* 6-atom In cluster on the bare ZrN(100) surface, not reacted with the substrate: RPBE (remark: the same calculation in r2SCAN+rVV10 missed its lab check; the program warned about an electronic state) energy of the heaped or upright form less the flat-lying form 0.37 eV
* Mo4 on S-deficient monolayer MoS2 (freestanding, one S vacancy per 16 top S sites), not reacted with the substrate: HSE06+D3(BJ)//r2SCAN+rVV10 (remark: the same calculation in r2SCAN+rVV10 missed its lab check; rests on an intact structure that is metastable against reacting with the surface; the flat form isn't level) energy of the heaped or upright form less the flat-lying form -0.24 eV